DFT results

neodymium sulfide Nd10S19 in P4_2/n by r²SCAN shifted to the HSE06 gap (remark: 4f levels left out) => computed absorption edge offset above Eg 1.15 eV, E_onset (direct absorption, α = 10/μm) 2.75 eV, α at 589 nm (direct transitions only) 0.19 per μm, ideal solar cell efficiency for a 0.5 μm thick absorber with direct absorption only 8.2 %
BaLaCuO4 in I4mm by HSE06 => largest absolute integrated magnetization in any Cu atomic sphere 0.94 Bohr magnetons, largest absolute integrated magnetization in any O atomic sphere 0.27 Bohr magnetons